Q: What does vdW-DF-cx give for ordered ZrS<sub>0.5</sub>Se<sub>0.5</sub>Te [P3m1] (uniaxially strained by +1% along [11-20], zero transverse strain)?
A: The near-Fermi-level density of states (DOS, window half-width ≈ 0.2 eV) is 0.207 states/eV per atom.

Q: What does r²SCAN give for NaAg<sub>2</sub>InCl<sub>6</sub> [R3] (biaxially strained by -1.5% in the (0001) plane)?
A: The atomic volume is 24.0 A^3/atom.

Task: estimate the MACE-MPA-0 (machine-learned potential) result for Fe<sub>2</sub>Co<sub>3</sub>Ge [P-3m1] (-3% uniaxial strain parallel to [0001]).
Answer: energy difference ΔE with respect to the unstrained lattice 12.05 meV/atom and longitudinal stress in uniaxial tension (+) or compression (−) -11.39 GPa

Task: estimate the rVV10 result for Sb<sub>3</sub>GaSe<sub>3</sub>STe<sub>2</sub> [Cm].
Answer: enthalpy of formation -0.26 eV/atom

Q: What does r²SCAN give for La<sub>3</sub>ZnCd [Cmcm]?
A: The enthalpy of formation is -0.26 eV/atom.

Task: estimate the LDA result for CoPtMn [Imm2] (remark: doubtful).
Answer: near-Fermi-level density of states (DOS, window half-width ≈ 0.2 eV) 1.235 states/eV per atom, mean Fermi speed 3.012 10⁵ m/s, spin polarisation of the electronic states near the Fermi level 33.97 % and maximum atom-resolved spin moment 1.772 Bohr magnetons

Task: estimate the r²SCAN result for La<sub>2</sub>CrMoO<sub>8</sub> [C2] (+2% uniaxial strain parallel to [001]) (remark: doubtful).
Answer: energy difference ΔE with respect to the unstrained lattice 1.099 meV/atom and longitudinal stress in uniaxial tension (+) or compression (−) 1.352 GPa

Q: What does rSCAN give for TaMo3Se7Te [P3m1]?
A: The near-Fermi-level density of states (DOS, window half-width ≈ 0.4 eV) is 0.225 states/eV per atom.

Task: estimate the HSE result for Sc3AlN4 [I4/mmm].
Answer: atomic volume 10.6 A^3/atom

Q: What does rVV10 give for AuI (gold(I) iodide) [Cmme] (remark: without LO-TO splitting)?
A: The top zone-centre optical mode is 185 1/cm.

Q: What does r²SCAN give for CaAg<sub>2</sub>S<sub>2</sub> [I4<sub>1</sub>/amd] (remark: doubtful)?
A: The hole effective mass (harmonic mean over directions) is 0.424 m_0.

Q: What does r²SCAN give for YRhC<sub>2</sub> [Amm2] (+1% uniaxial strain parallel to [010])?
A: The longest center-to-vertex distance in the Rh coordination polyhedron is 2.132 Å and the average lateral strain is -0.386 %.

Q: What does HSE give for Co8N [Fm-3m] (remark: doubtful: the run may have ended in a false, metastable or unconverged electronic or spin state)?
A: The atomic volume is 10.8 A^3/atom.

Task: estimate the GGA-PBEsol result for Rb<sub>2</sub>TlInO<sub>4</sub> [P2/m] (biaxially strained by +2% in the (010) plane).
Answer: atomic volume 16.4 A^3/atom

Task: estimate the PET-OMAD-S (machine-learned potential) result for LuLiSSe [R-3m] (remark: without LO-TO splitting).
Answer: top zone-centre optical mode 318 1/cm

Task: estimate the mBEEF result for TaSi [I4<sub>1</sub>/amd].
Answer: enthalpy of formation -0.10 eV/atom